Relaxed structures from a DFT study of Ni on Si's site at the C core of the 90° Shockley partial in SiC (F-43m)

They can include metastable forms and reference structures, such as a clean host or a free molecule. Learned potentials proposed many of the starting structures, and made any amorphous part.

The defect in the perfect supercell (C288NiSi287, net moment 2 μB), relaxed in r2SCAN:
576
Lattice="16.0065 -15.0911 0 16.0065 15.0911 0 0 0 12.3218" pbc="T T T"
C 16.008 -13.204 0.001
Si 17.786 -12.575 0
C 12.45 -10.69 0.002
C 17.786 -10.688 -0.001
Si 14.228 -10.061 0
C 8.893 -8.174 0.001
C 14.228 -8.175 -0.001
Si 10.671 -7.546 0.001
C 10.671 -5.66 0
Si 7.115 -5.03 0.001
Si 12.449 -5.031 -0.001
C 7.114 -3.144 0
C 23.113 -3.132 0.004
C 28.467 -3.141 0.012
Si 3.559 -2.514 0.002
Si 8.893 -2.515 -0.001
Si 24.887 -2.501 0.022
C 3.558 -0.628 0.001
C 8.893 -0.629 -0.001
C 19.562 -0.628 0
C 24.892 -0.612 0.015
C 30.237 -0.627 0.004
Si 0.002 0.002 0.003
Si 5.337 0.001 0
Si 21.34 0.002 0.002
Si 26.675 0.001 0.007
C 16.007 1.886 -0.001
C 21.341 1.888 0.002
C 26.677 1.888 0.004
Si 17.785 2.515 0
Si 23.119 2.517 0.004
Si 28.456 2.515 0.003
C 17.786 4.402 0.001
C 23.12 4.403 0.003
Si 14.23 5.029 0
Si 19.564 5.031 0.002
Si 24.899 5.031 0.002
C 14.231 6.916 0.001
C 19.564 6.917 0.002
Si 16.009 7.546 0.002
Si 21.343 7.546 0.002
C 10.735 9.43 0.041
C 16.013 9.432 0.004
C 21.343 9.432 0.002
Si 12.475 10.067 0.007
Si 17.789 10.061 0.003
C 17.787 11.948 0.003
Si 14.235 12.579 0.007
Si 15.118 -12.575 1.542
C 15.118 -10.689 1.54
C 20.455 -10.687 1.538
Si 11.56 -10.061 1.542
Si 16.897 -10.06 1.539
C 11.56 -8.174 1.541
C 16.897 -8.174 1.538
C 22.236 -8.17 1.534
Si 8.004 -7.545 1.542
Si 13.339 -7.546 1.54
Si 18.676 -7.544 1.537
C 8.004 -5.659 1.541
C 13.338 -5.66 1.539
C 18.674 -5.658 1.536
C 24.016 -5.651 1.528
Si 9.782 -5.03 1.54
Si 15.117 -5.031 1.538
Si 20.453 -5.027 1.537
Si 25.791 -5.013 1.53
C 4.447 -3.143 1.542
C 9.782 -3.144 1.54
C 15.117 -3.145 1.538
C 20.45 -3.142 1.54
Si 6.226 -2.514 1.541
Si 11.56 -2.516 1.539
Si 16.895 -2.515 1.538
Si 22.226 -2.51 1.543
Si 27.569 -2.512 1.548
C 0.891 -0.627 1.543
C 6.225 -0.628 1.54
C 11.56 -0.629 1.538
C 16.895 -0.629 1.539
C 22.228 -0.624 1.545
C 27.567 -0.627 1.546
Si 2.669 0.001 1.541
Si 8.004 0.001 1.539
Si 13.339 -0.001 1.538
Si 18.673 0.001 1.54
Si 29.346 0.001 1.544
C 2.669 1.888 1.54
C 8.004 1.888 1.538
C 13.34 1.885 1.538
C 18.674 1.887 1.541
C 24.007 1.893 1.547
C 29.346 1.887 1.543
Si 4.448 2.517 1.539
Si 9.783 2.517 1.537
Si 15.118 2.514 1.539
Si 20.452 2.517 1.542
Si 25.788 2.517 1.544
C 9.783 4.404 1.535
C 15.119 4.401 1.54
C 20.453 4.403 1.542
C 25.788 4.403 1.543
Si 6.227 5.034 1.536
Si 11.562 5.03 1.535
Si 16.897 5.03 1.541
Si 22.231 5.032 1.543
C 11.565 6.918 1.536
C 16.898 6.917 1.542
C 22.232 6.918 1.542
Si 13.344 7.547 1.541
Si 18.676 7.546 1.542
Si 8.008 7.553 1.529
C 18.677 9.433 1.543
Si 15.129 10.062 1.547
Si 20.455 10.062 1.542
C 15.123 11.949 1.546
Si 16.899 12.577 1.544
C 25.788 -3.132 1.552
Si 24.005 0.009 1.551
C 13.358 9.433 1.552
C 16.007 -13.204 3.082
Si 17.786 -12.575 3.08
C 12.45 -10.69 3.082
C 17.786 -10.689 3.079
Si 14.228 -10.061 3.081
Si 19.565 -10.06 3.078
C 8.893 -8.174 3.082
C 14.228 -8.175 3.08
C 19.565 -8.173 3.077
Si 10.671 -7.546 3.081
Si 16.007 -7.546 3.079
Si 21.344 -7.544 3.075
C 10.671 -5.66 3.08
C 16.006 -5.659 3.078
C 21.344 -5.657 3.074
Si 7.115 -5.03 3.082
Si 12.449 -5.031 3.079
Si 17.784 -5.03 3.077
Si 23.123 -5.027 3.072
C 7.114 -3.144 3.081
C 12.449 -3.145 3.079
C 17.783 -3.144 3.079
C 23.119 -3.141 3.081
C 28.457 -3.143 3.087
Si 3.559 -2.514 3.083
Si 8.893 -2.515 3.08
Si 14.227 -2.516 3.078
Si 19.561 -2.514 3.079
Si 24.898 -2.51 3.09
C 3.558 -0.628 3.081
C 8.893 -0.629 3.079
C 14.228 -0.63 3.078
C 19.561 -0.627 3.081
C 24.897 -0.625 3.088
C 30.235 -0.629 3.084
Si 0.001 0 3.083
Si 5.336 0.001 3.08
Si 10.671 0 3.078
Si 16.006 0 3.079
Si 21.339 0.003 3.083
Si 26.677 0.001 3.086
C 5.336 1.888 3.079
C 10.671 1.887 3.077
C 16.007 1.886 3.079
C 21.341 1.889 3.083
C 26.677 1.887 3.084
Si 7.115 2.517 3.078
Si 12.45 2.514 3.078
Si 17.785 2.516 3.081
Si 23.119 2.519 3.086
Si 28.456 2.515 3.083
C 7.115 4.404 3.076
C 12.451 4.401 3.077
C 17.786 4.402 3.081
C 23.12 4.404 3.084
Si 8.894 5.033 3.075
Si 14.229 5.03 3.08
Si 19.564 5.031 3.082
Si 24.899 5.031 3.083
C 8.894 6.92 3.072
C 14.23 6.916 3.082
C 19.565 6.917 3.083
Si 10.673 7.548 3.074
Si 16.009 7.546 3.083
Si 21.343 7.546 3.083
C 10.674 9.435 3.08
C 16.013 9.432 3.087
C 21.343 9.433 3.083
Si 12.454 10.062 3.083
Si 17.789 10.061 3.085
C 17.787 11.948 3.084
Si 14.23 12.576 3.085
Si 15.117 -12.576 4.622
C 15.117 -10.69 4.621
C 20.453 -10.689 4.618
Si 11.56 -10.061 4.622
Si 16.896 -10.061 4.62
C 11.56 -8.175 4.621
C 16.896 -8.175 4.619
C 22.232 -8.174 4.615
Si 8.004 -7.545 4.622
Si 13.339 -7.546 4.62
Si 18.674 -7.545 4.617
C 8.004 -5.659 4.622
C 13.338 -5.66 4.619
C 18.673 -5.659 4.616
C 24.009 -5.658 4.613
Si 9.782 -5.031 4.621
Si 15.116 -5.031 4.618
Si 20.451 -5.029 4.614
Si 25.786 -5.029 4.621
C 4.447 -3.144 4.623
C 9.782 -3.144 4.62
C 15.116 -3.145 4.619
C 20.451 -3.143 4.618
C 25.787 -3.143 4.628
Si 6.225 -2.515 4.621
Si 11.56 -2.516 4.619
Si 16.894 -2.515 4.618
Si 22.229 -2.514 4.621
Si 27.566 -2.516 4.628
C 0.889 -0.629 4.623
C 6.225 -0.628 4.62
C 11.56 -0.63 4.618
C 16.894 -0.629 4.619
C 22.229 -0.627 4.623
C 27.566 -0.63 4.626
Si 2.668 0 4.622
Si 8.004 0 4.619
Si 13.339 -0.002 4.618
Si 18.672 0.001 4.62
Si 24.008 0.001 4.627
Si 29.345 -0.001 4.625
C 2.668 1.887 4.621
C 8.004 1.887 4.618
C 13.34 1.884 4.617
C 18.674 1.887 4.621
C 24.009 1.887 4.625
C 29.345 1.886 4.623
Si 4.446 2.516 4.62
Si 9.782 2.515 4.617
Si 15.118 2.514 4.619
Si 20.451 2.517 4.623
Si 25.788 2.515 4.625
C 9.782 4.402 4.616
C 15.119 4.4 4.62
C 20.453 4.403 4.623
C 25.788 4.401 4.623
Si 6.225 5.031 4.617
Si 11.561 5.029 4.617
Si 16.897 5.03 4.621
Si 22.231 5.032 4.624
C 11.561 6.916 4.616
C 16.898 6.916 4.623
C 22.232 6.918 4.623
Si 8.004 7.546 4.614
Si 13.34 7.545 4.621
Si 18.676 7.546 4.623
C 13.339 9.431 4.626
C 18.677 9.432 4.625
Si 15.119 10.06 4.625
Si 20.455 10.061 4.623
C 15.117 11.947 4.626
Si 16.896 12.576 4.624
C 16.006 -13.206 6.162
Si 17.785 -12.576 6.161
C 12.449 -10.691 6.162
C 17.785 -10.69 6.16
Si 14.228 -10.062 6.161
Si 19.563 -10.061 6.159
C 8.893 -8.175 6.162
C 14.227 -8.175 6.16
C 19.563 -8.175 6.157
Si 10.671 -7.546 6.162
Si 16.006 -7.546 6.159
Si 21.341 -7.545 6.155
C 10.671 -5.66 6.161
C 16.004 -5.66 6.158
C 21.338 -5.659 6.154
Si 7.115 -5.03 6.162
Si 12.449 -5.031 6.16
Si 17.781 -5.03 6.156
Si 23.116 -5.031 6.152
C 7.114 -3.144 6.161
C 12.449 -3.145 6.16
C 17.782 -3.144 6.158
C 23.117 -3.144 6.161
C 28.453 -3.147 6.17
Si 3.557 -2.515 6.163
Si 8.893 -2.516 6.16
Si 14.227 -2.516 6.159
Si 19.56 -2.514 6.158
Si 24.897 -2.518 6.17
C 3.557 -0.629 6.162
C 8.893 -0.63 6.16
C 14.228 -0.63 6.159
C 19.561 -0.628 6.16
C 24.898 -0.631 6.167
C 30.233 -0.631 6.165
Si -0.001 -0.001 6.163
Si 5.335 0 6.161
Si 10.671 -0.001 6.159
Si 16.006 -0.001 6.16
Si 21.34 0.002 6.162
Si 26.677 -0.003 6.167
C 5.335 1.886 6.16
C 10.671 1.884 6.157
C 16.006 1.886 6.16
C 21.341 1.888 6.163
C 26.677 1.884 6.165
Si 7.114 2.515 6.159
Si 12.451 2.511 6.157
Si 17.785 2.515 6.161
Si 23.119 2.516 6.164
Si 28.455 2.514 6.164
C 7.114 4.401 6.157
C 12.452 4.395 6.154
C 17.785 4.401 6.162
C 23.12 4.402 6.164
Si 8.893 5.029 6.156
Si 14.229 5.028 6.159
Si 19.564 5.031 6.163
Si 24.899 5.03 6.163
C 8.892 6.915 6.154
C 14.23 6.915 6.16
C 19.564 6.917 6.163
Si 10.672 7.541 6.158
Si 16.008 7.545 6.162
Si 21.343 7.546 6.163
C 10.67 9.428 6.161
C 16.007 9.431 6.165
C 21.343 9.432 6.163
Si 12.447 10.059 6.168
Si 17.786 10.061 6.164
C 17.785 11.947 6.164
Si 14.226 12.574 6.167
Si 15.116 -12.578 7.703
C 15.117 -10.691 7.702
C 20.452 -10.69 7.699
Si 11.56 -10.062 7.703
Si 16.895 -10.062 7.7
C 11.56 -8.175 7.702
C 16.895 -8.175 7.699
C 22.23 -8.175 7.696
Si 8.004 -7.546 7.703
Si 13.338 -7.547 7.701
Si 18.672 -7.546 7.697
C 8.004 -5.659 7.702
C 13.338 -5.66 7.7
C 18.667 -5.66 7.695
C 23.999 -5.663 7.69
Si 9.782 -5.031 7.701
Si 15.116 -5.031 7.699
Si 20.443 -5.029 7.691
Si 25.773 -5.039 7.712
C 25.783 -3.152 7.714
C 4.447 -3.144 7.703
C 9.782 -3.145 7.701
C 15.116 -3.145 7.699
C 20.447 -3.143 7.697
Si 6.225 -2.515 7.702
Si 11.56 -2.516 7.7
Si 16.894 -2.515 7.699
Si 22.224 -2.512 7.698
Si 27.562 -2.523 7.713
C 0.888 -0.63 7.704
C 6.225 -0.629 7.701
C 11.56 -0.63 7.699
C 16.895 -0.629 7.7
C 22.228 -0.627 7.701
C 27.564 -0.634 7.708
Si 2.667 -0.001 7.702
Si 8.003 -0.001 7.7
Si 13.339 -0.002 7.699
Si 18.673 0.001 7.701
Si 24.007 -0.001 7.705
Si 29.343 -0.003 7.706
C 2.667 1.886 7.701
C 8.003 1.885 7.699
C 13.339 1.884 7.698
C 18.674 1.887 7.702
C 24.009 1.886 7.705
C 29.344 1.884 7.704
Si 4.446 2.515 7.7
Si 9.782 2.511 7.697
Si 15.117 2.514 7.7
Si 20.452 2.516 7.703
Si 25.788 2.513 7.705
C 9.783 4.396 7.695
C 15.118 4.4 7.7
C 20.453 4.402 7.703
C 25.788 4.4 7.704
Si 6.224 5.029 7.697
Si 11.563 5.018 7.694
Si 16.896 5.03 7.702
Si 22.231 5.031 7.704
C 11.566 6.898 7.689
C 16.897 6.916 7.702
C 22.232 6.917 7.703
Si 8.002 7.543 7.694
Si 13.339 7.54 7.701
Si 18.675 7.545 7.703
C 13.339 9.428 7.705
C 18.676 9.432 7.703
Si 15.118 10.06 7.706
Si 20.454 10.061 7.703
C 15.115 11.945 7.707
Si 16.895 12.575 7.705
C 16.006 -13.206 9.243
Si 17.784 -12.577 9.241
C 12.449 -10.691 9.243
C 17.785 -10.69 9.24
Si 14.228 -10.062 9.242
Si 19.563 -10.061 9.239
C 8.893 -8.175 9.243
C 14.228 -8.175 9.241
C 19.562 -8.175 9.238
Si 10.671 -7.546 9.242
Si 16.006 -7.546 9.24
Si 21.34 -7.543 9.234
C 10.671 -5.66 9.241
C 16.005 -5.66 9.239
C 21.324 -5.658 9.227
Si 7.115 -5.03 9.242
Si 12.449 -5.031 9.241
Si 17.783 -5.03 9.238
Si 23.103 -5.024 9.22
C 7.114 -3.144 9.242
C 12.449 -3.145 9.24
C 17.783 -3.144 9.239
C 23.107 -3.141 9.237
Si 3.557 -2.515 9.243
Si 8.893 -2.516 9.241
Si 14.227 -2.516 9.24
Si 19.561 -2.514 9.239
C 3.557 -0.629 9.242
C 8.892 -0.63 9.24
C 14.228 -0.63 9.24
C 19.562 -0.628 9.241
C 24.895 -0.63 9.248
C 30.233 -0.632 9.246
Si -0.001 -0.002 9.244
Si 5.335 -0.001 9.241
Si 10.671 -0.001 9.239
Si 16.006 -0.001 9.24
Si 21.34 0.002 9.242
Si 26.675 -0.005 9.248
C 5.335 1.886 9.24
C 10.671 1.884 9.239
C 16.006 1.886 9.24
C 21.341 1.888 9.243
C 26.676 1.883 9.246
Si 7.114 2.513 9.239
Si 12.451 2.511 9.239
Si 17.785 2.515 9.242
Si 23.12 2.516 9.245
Si 28.455 2.513 9.244
C 7.113 4.399 9.237
C 12.452 4.396 9.238
C 17.785 4.401 9.242
C 23.12 4.402 9.244
Si 8.892 5.023 9.235
Si 14.229 5.028 9.24
Si 19.564 5.031 9.243
Si 24.899 5.03 9.244
C 8.893 6.906 9.229
C 14.23 6.914 9.241
C 19.564 6.917 9.243
Si 10.674 7.519 9.234
Si 16.008 7.544 9.242
Si 21.343 7.546 9.243
C 10.694 9.372 9.2
C 16.01 9.431 9.244
C 21.343 9.432 9.243
Si 17.788 10.06 9.243
C 17.786 11.947 9.244
Si 14.225 12.572 9.248
C 28.45 -3.153 9.254
Si 24.885 -2.528 9.252
Si 12.448 10.052 9.261
C 23.943 -5.661 10.745
Si 15.117 -12.577 10.783
C 15.117 -10.69 10.782
C 20.454 -10.688 10.779
Si 11.56 -10.061 10.783
Si 16.896 -10.061 10.781
C 11.56 -8.175 10.782
C 16.896 -8.175 10.78
C 22.232 -8.172 10.774
Si 8.004 -7.545 10.783
Si 13.339 -7.546 10.781
Si 18.674 -7.545 10.778
C 8.004 -5.659 10.783
C 13.338 -5.66 10.781
C 18.672 -5.659 10.778
Si 9.782 -5.031 10.782
Si 15.117 -5.031 10.78
Si 20.451 -5.029 10.775
Ni 25.789 -5.03 10.782
C 4.447 -3.144 10.783
C 9.782 -3.144 10.781
C 15.117 -3.145 10.78
C 20.45 -3.143 10.78
C 25.768 -3.08 10.82
Si 6.225 -2.515 10.782
Si 11.56 -2.516 10.78
Si 16.895 -2.515 10.78
Si 22.227 -2.512 10.782
Si 27.567 -2.529 10.8
C 0.89 -0.629 10.784
C 6.225 -0.629 10.781
C 11.56 -0.63 10.78
C 16.895 -0.629 10.78
C 22.229 -0.626 10.783
C 27.565 -0.63 10.789
Si 2.668 0 10.783
Si 8.004 0 10.78
Si 13.339 -0.002 10.78
Si 18.673 0 10.781
Si 24.007 0.002 10.789
Si 29.346 -0.002 10.786
C 2.668 1.887 10.782
C 8.004 1.886 10.779
C 13.34 1.884 10.78
C 18.674 1.887 10.782
C 24.009 1.888 10.785
C 29.345 1.885 10.785
Si 4.447 2.516 10.78
Si 9.782 2.514 10.779
Si 15.118 2.514 10.781
Si 20.452 2.516 10.783
Si 25.788 2.515 10.785
C 9.783 4.4 10.777
C 15.118 4.4 10.781
C 20.453 4.402 10.783
C 25.788 4.401 10.784
Si 6.227 5.031 10.777
Si 11.564 5.023 10.778
Si 16.896 5.03 10.782
Si 22.231 5.031 10.784
C 11.568 6.906 10.775
C 16.897 6.916 10.783
C 22.232 6.917 10.783
Si 13.343 7.542 10.782
Si 18.676 7.546 10.783
Si 8.016 7.55 10.763
C 13.352 9.428 10.789
C 18.677 9.432 10.784
Si 15.125 10.06 10.785
Si 20.454 10.061 10.783
C 15.119 11.946 10.787
Si 16.897 12.576 10.784
Si 19.565 -10.059 12.319
C 19.566 -8.172 12.318
Si 16.007 -7.546 12.32
Si 21.346 -7.542 12.315
C 16.006 -5.659 12.32
C 21.342 -5.655 12.316
Si 17.784 -5.03 12.319
Si 23.128 -5.013 12.312
C 12.449 -3.145 12.321
C 17.784 -3.144 12.32
Si 14.228 -2.516 12.32
Si 19.561 -2.514 12.321
C 14.228 -0.63 12.32
Si 10.671 -0.001 12.32
Si 16.006 0 12.321
C 5.337 1.888 12.32
C 10.672 1.886 12.319
Si 7.116 2.517 12.319
Si 12.451 2.513 12.32
C 7.117 4.404 12.318
C 12.452 4.398 12.32
Si 8.895 5.035 12.315
C 8.899 6.925 12.309
Si 10.679 7.55 12.302
